First-principles data

We ran rev-vdW-DF2//r2SCAN+rVV10 on the reaction Hf(NMe2)4 → Hf(NMe2)3* + NMe2* (dissociative adsorption) on bare anatase TiO2(101) (1.16 nm² cell) (remark: not checked against measurements) and found that its adsorption energy before reaction (negative if bound) is -2.94 eV, its reaction energy (from the separated reactants to the product) is -2.38 eV and its reaction energy (from the separated reactants to the product, at the best site found) is -2.87 eV.